Within HSE12s+SOC, CoNiCuSn₂ in P3m1 (same cell size and shape as CoNiCuAl₂) is found to have a calculated E_gap of 0.0 eV.

ZnSiAsP in I212121 was studied in r²SCAN, where its total (electronic + ionic) dielectric constant equals 12.

MgCN2 in R-3m (+0.5% uniaxial strain along [0001]) was studied in PBEsol, where its atomic volume equals 11 Å^3/atom.

Within HSE06, ScAlN2 in P4/nmm (at 3 GPa) is found to have a dilatation ΔV/V of -1.269 %.

Within HSE12s, Ag₂HgGeSSe₃ in Cm (-0.5% (001) biaxial strain) is found to have a calculated E_gap of 0.9 eV.

BaPd₂Al₃ in P6/mmm was studied in r²SCAN (remark: doubtful), where its bare in-plane plasma frequency ω_p,ab equals 5.062 eV.

Within r²SCAN, Cu₂ZnSiS₃Se in Cm is found to have a lowest q = 0 optical phonon frequency ν_opt (minus sign if imaginary) of 78.10 cm^-1, an orientationally averaged electronic relative permittivity ε_r,∞ of 7.104 and an orientationally averaged refractive index in the long-wavelength limit of 2.665.

Li₂BaSe₂ in P-3m1 (same cell size and shape as Li₂SrSe₂) was studied in TASK, where its calculated E_g (direct) equals 4.206 eV.

LiPdAu₆ in I4/mmm was studied in WC, where its DOS within ~0.2 eV of E_F equals 0.317 states/eV per atom.

Zn₇Rh in Fm-3m was studied in PBEsol, where its aggregate compressional wave velocity V_P equals 4.623 km/s, its aggregate shear-wave velocity V_S equals 2.264 km/s and its θ_D from elastic constants equals 317.7 K.

Ga₄P₂AsSb in I-4 was studied in HSE06, where its calculated E_gap equals 1.5 eV.

GaAl₃BP₅ in R3m (-2% (0001) biaxial strain) was studied in r²SCAN, where its lowest q = 0 optical phonon frequency ν_opt (minus sign if imaginary) equals 69.70 cm^-1, its orientationally averaged electronic relative permittivity ε_r,∞ equals 8.341 and its orientationally averaged refractive index in the long-wavelength limit equals 2.888.